Calculated properties

According to r2SCAN+rVV10, the reaction HCOOH → O2CH* + H* (by O-H scission) on Mo (110), bare (surface cell area 1.12 nm²) (remark: not checked against measurements) has a ΔE_r for forming the adsorbed products from the non-interacting reactants, with the surface annealed of -3.20 eV.
At the r²SCAN level, V_O defect in amorphous In-Ga-Zn oxide, In/Ga/Zn = 2/1/2 (O–(1 In, 2 Ga) sites, mean value) (remark: a learned potential made the glass; not checked against measurements) shows an energy referenced to the average over O sites, charge +2 of 0.05 eV.
At the CCSD(T)//ωB97X-D3(BJ) level, gaseous SeHF (name: fluorohydridoselenium) shows an adiabatic electron affinity E_ea of 1.04 eV.
At the r2SCAN+rVV10 level, polar orthorhombic (Pca21) Hf₀.₅Zr₀.₅O₂ with Ce on 6.25% of the cation sites (ε_biax = -3%, (001) film, one Hf₁₅Zr₁₅Ce₂O₆₄ SQS, monodomain, axes: 1 long, 3 along P (P = 0 in fluorite)) (remark: not checked against measurements; functionals disagree widely) shows a d33,f (clamped film, out-of-plane) of -1.57 pm/V.
According to r²SCAN, La2CCl [R-3m] (r2SCAN structure) has a mean Fermi velocity v_F of 5.37 ×10⁵ m/s.
At the scalar-relativistic ωB97M-V level, the Ni–Hg pair (neutral atoms, isolated) (lowest state found, impact parameter b = 0, vs. E_cm) (remark: not checked against measurements) shows a minimum internuclear distance at a collision energy of 1 eV of 2.076 Å, a minimum internuclear distance at a collision energy of 3 eV of 1.905 Å, a minimum internuclear distance at a collision energy of 10 eV of 1.658 Å, a minimum internuclear distance at a collision energy of 30 eV of 1.409 Å, a minimum internuclear distance at a collision energy of 100 eV of 1.133 Å and a minimum internuclear distance at a collision energy of 300 eV of 0.889 Å.
According to HISS, a substitutional Se impurity at the C site (Se_C) in 4H-carborundum (at a hexagonal (h) C lattice site, total spin moment 1 μB in the +1 charge state and 0 μB in the 0 charge state) (remark: such values missed their lab check) has an emission FWHM at 0 K for hole capture in charge state 0 of 0.53 eV.
At the PBEsol + spin-orbit coupling + Landauer transport level, the Σ77 (645)[11-2] symmetric tilt grain boundary in CsCl-type IrAl (remark: the same calculation in r2SCAN missed its lab check on pure metals' clean boundaries; may not be converged) shows a specific resistance of 6.90 fΩ m², a ⟨R⟩, average electron reflection probability of 67.9 % and a Landauer conductance divided by cross-sectional area of 0.09844 ×10¹⁵ S/m².
According to HSE, a Ga DB backed by three As atoms near the In₀.₅Ga₀.₅As(110)/Al₂O₃ interface (depth 0.8 Å in In₀.₅Ga₀.₅As, interface 2 = lower (110) In₀.₅Ga₀.₅As face meeting Al₂O₃) (remark: one site in one model) has a net spin moment, q = 0 of 1 Bohr magnetons, a Ga–As bond length, the shortest bond of the Ga atom, in charge state 0 of 2.503 Å, a Q(Ga) from IAO analysis, charge state 0 of 0.01 e and a largest local magnetic moment by Hirshfeld analysis, on Ga, charge state 0 of 0.40 Bohr magnetons.
At the rev-vdW-DF2 level, an ordered monolayer of the phosphonic acid C6H7O3P (R-PO(OH)2 → RPO3* + H2, R = phenyl) on bare Cu(100) (4.51 molecules per nm², 2 per cell) (remark: this kind of calculation missed its lab check; such changes were mostly too negative) shows a change in work function after coating (Δφ) of -0.14 eV.
At the PBEsol ΔSCF on HSE06 geometries level, an O atom (bonded to 1 H at 0.97 Å, 2 Zn at 1.99 to 2.02 Å and 1 In at 2.28 Å; bonded to the added H; 1.0 Å into the amorphous InGaZnO4 from the interface) at interstitial H (charge +1; 0.1 Å into the amorphous InGaZnO4 from the interface) in a stack of amorphous SiO2 on amorphous InGaZnO4 (model 2) (remark: atoms' shifts narrowly missed their lab check; one small model of the interface) shows an E_B(O 1s, with defect) − E_B(O 1s, same atom without defect) of 2.89 eV, an initial-state contribution to the O 1s core-level shift relative to the same atom without the defect of 2.19 eV and a core-hole screening contribution to the O 1s shift with respect to the same atom in the absence of the defect of 0.70 eV.
At the r²SCAN level, an O atom (bonded to 2 In and 2 Zn; 2.84 Å from the defect) at an O vacancy (charge +2; the missing O was bonded to 1 Ga and 2 Zn; nearest metals Zn at 2.4 Å, Ga at 2.5 Å, Zn at 2.7 Å, Zn at 3.0 Å and Zn at 3.4 Å) in a-In–Ga–Zn–O with cation ratio In:Ga:Zn = 5:1:3 (remark: not checked against measurements; a learned potential made the glass; includes a lasting rearrangement of the glass; without the cell's charged background, about 0.2 eV higher per unit of positive charge; with the core hole its sign may differ) shows an initial-state O 1s core-level shift (CLS) from the mean O binding energy in the defect-free film of 0.65 eV and an initial-state contribution to the O 1s binding energy shift, referenced to the same atom with no defect present of 0.40 eV.
According to r²SCAN, an O atom (bonded to 1 Ga and 2 Zn; 3.11 Å from the defect) at an O vacancy (charge 0; the missing O was bonded to 1 In and 3 Ga; nearest metals Ga at 1.4 Å, Ga at 1.5 Å, Ga at 2.4 Å, In at 2.4 Å and Ga at 3.2 Å) in amorphous In-Ga-Zn oxide (In:Ga:Zn = 1:3:2) (remark: not checked against measurements; a learned potential made the glass; with the core hole its sign may differ) has an initial-state O 1s core-level shift (CLS) from the mean O binding energy in the defect-free film of -0.33 eV and an initial-state contribution to the O 1s binding energy shift, referenced to the same atom with no defect present of -0.20 eV.
At the r2SCAN on r2SCAN+rVV10 geometries level, an unsupported 2-cation-layer Hf₀.₅Zr₀.₅O₂ (110) slab cleaved from the centrosymmetric orthorhombic Pbcn phase (Miller indices referred to a 5.0 × 5.7 × 5.2 Å cell, alternating Hf and Zr planes, clean surface) (remark: not checked against measurements; the film left that phase as it relaxed, and what it became depends on the search) shows a surface excess energy per unit area relative to the parent crystal, averaged over both sides of 1.420 J m⁻², a ΔE vs. bulk monoclinic (P21/c) of 978.2 meV per cation and an absolute electrostatic potential energy difference between the vacuum regions on either side of the slab of 0.00 eV.
According to PBEsol on HSE06 geometries, an Al–N defect pair (Al_Zn–N_O) in indium gallium zinc oxide [P2/m, No. 10] (Ga and Zn ordered in rows, charge +1, spin 1/2, on the O site with 2 Ga and 2 Zn at a mean 2.03 Å, about Cs symmetry, nucleus: In with 6 O at 2.15 to 2.23 Å, 3.19 Å from the atom with the most spin) has a quadrupolar coupling constant C_Q of ¹¹⁵In of 127 MHz and a N↑ − N↓ in the atom's Voronoi cell of -0.001 electrons.
At the rev-vdW-DF2//r2SCAN+rVV10 level, the etch step *Al + *OH + HCl(g) + H2O(g) → *Al-Cl + H2O(g) + H2O(g) (HCl turning OH into H2O, with H2O as the proton's relay) on amorphous Al₂O₃ surface with 7.2 OH nm⁻² (1.11 nm² supercell) (remark: not checked against measurements; a barrierless path may exist; a higher saddle may lie on the way; one patch of a glass that a learned potential made; other bonds change too; the saddle covers only a later part of the step; the saddle covers only part of the step; the saddle may be that of another motion; the surface is metastable, as it has a lower form) shows a reverse barrier from the adsorbed products of 0.19 eV.
According to transition-state theory on rev-vdW-DF2//r2SCAN+rVV10, the reaction Hf(OtBu)4 → Hf(OtBu)3* + OtBu* (Hf(OtBu)4 = tetrakis(tert-butoxo)hafnium) at a full inhibitor layer of butylphosphonic acid (bound by BuPO3H2 → PC4H10O3* + ½ H2; 5.7 per nm²) on Ru (0001), bare (supercell area 1.57 nm², p_gas = 10 Pa) (remark: not checked against measurements; a surface atom is drawn up, over an unknown barrier; from a constrained structure, not a true saddle; the final products' energy is unknown; the reference layer relaxed to a lower form; with estimated vibrations) has a log10 of the net rate per site in s⁻¹ at 150 °C, ignoring competing reactions of -83.2, a log10 of the net rate per site in s⁻¹ at 250 °C, ignoring competing reactions of -68.3 and a log10 of the net rate per site in s⁻¹ at 350 °C, ignoring competing reactions of -58.2.
At the GGA-PBEsol level, YNi₂Si₂ [I4/mmm, No. 139] (cell and coordinates from the r²SCAN meta-GGA) shows a (ρ₀λ)_a, constant mean free path of 11.7 ×10⁻¹⁶ Ω m², a ρλ along the c axis at constant λ of 8.26 ×10⁻¹⁶ Ω m² and a resistivity-mean free path product ρλ in the constant-λ approximation (from the orientationally averaged conductivity) of 10.3 ×10⁻¹⁶ Ω m².
According to HSE06 (relaxed in HSE06), a substitutional chlorine impurity (Cl_O) in amorphous In-Ga-Zn-O of composition In:Ga:Zn = 4:1:1 (O site with d(O–Zn) = 1.96 Å and d(O–In) = 2.09, 2.14, 2.20 Å in the defect-free cell, ε_F at CBM, μ = ½E(Cl₂) and ½E(O₂)) (remark: a learned potential made the glass; not checked against measurements; one site in one model; the ion has left its site, so it's more like an interstitial near a neutral vacancy; includes a lasting rearrangement of the glass) has a defect formation energy, q = -1 of 3.60 eV.
According to r2SCAN on r2SCAN+rVV10 geometries, a Cl atom (in Cl3Ge; bonded to Ge; one of 3 alike) of reacted GeCl4 (split into Cl3Ge (on Si) and Cl (on Si)) on H-terminated Si(100)-(2×1) (one H per dimer atom) (adsorbed at an areal density of 0.85/nm²) (remark: other products may be lower) has a Bader charge on Cl in the ground state of -0.52 e, a final-state Bader charge of Cl, including the core-hole charge of 0.11 e, an adsorbate's uptake of Bader electrons in response to core ionisation (overstates the charge transfer) of 0.33 and a highest minus lowest initial-state Cl 2p3/2 core-level shift (CLS) among like atoms of 0.11 eV.
At the r2SCAN-D4//PBE0-D3(BJ) level, the gas-phase reaction Zr(nPr)Cl3 → ZrHCl3 + propene (remark: not checked against measurements) shows a ΔrH(298 K) of 138.2 kJ mol⁻¹.
At the GGA-PBEsol level, Ruddlesden-Popper Sr4Ti3O10 with 4 Ca for Sr in 2 formula units (lowest arrangement found, stress-free, space group Aea2, the ideal Ruddlesden-Popper cell's axes a ≤ b, single domain at 0 K and fixed strain) (remark: the same calculation in r2SCAN+rVV10 missed its lab check; the Ruddlesden-Popper cell can't hold tilts that may lower it; the cell is polar, so this may be a frozen ferroelectric's response) shows a mean static relative permittivity of 98.1, a static ε_r (E ∥ a) of 128, a static ε_r along b of 128 and a static dielectric tensor component ε_cc of 38.7.
At the r2SCAN+rVV10 level, an unsupported (110) slab of rutile TiO₂ (space group P42/mnm) containing 4 cation layers ((2×1) cell, NH-for-O substitution at a coverage of 2 per 38 Å² on each side) (remark: not checked against measurements; sensitive to the arrangement of H) shows an absolute electrostatic potential energy difference between the vacuum regions on either side of the slab of 0.00 eV and a shift in bulk-based ionization potential from the bare-slab value (averaged over both surfaces) of -1.63 eV.
According to rev-vdW-DF2, the band of the antisymmetric Si-O stretch of O bonded to two Si (one mode per cell) at the reacting site after the step O-SiH2I* + H2O → O-SiH2(OH)* + HI (earlier: SiH2I2 binds at O-H and loses I as HI) on hydroxylated α-cristobalite SiO₂(101) (single silanols, 4.9 OH/nm²) (1.6 nm² surface cell) (remark: such values missed their lab check in r2SCAN+rVV10; the product may have lower forms) has an ω_harm of 1144 cm^-1.